DFT results

Calculations on Ge5Te2 [P-4m2] with r²SCAN+D4 yield a formation energy of 0.02 eV per atom.
With r²SCAN+rVV10, we obtain for NaAg5Se [P4/nmm] a formation energy of -0.29 eV per atom.
With r2SCAN, we obtain for V3P [Pm-3n] a formation energy of -0.72 eV per atom.
With HSE06, we obtain for Li2SrGeO4 [I-42m] a formation energy of -2.31 eV per atom.